Within GGA-PBEsol, KRbLi2I4 (space group Amm2) (remark: doubtful: the cell and its end members may not have kept one structure) is found to have an energy of mixing from RbLiI2 and KLiI2 in the Cmcm structure of 0.940 meV/atom.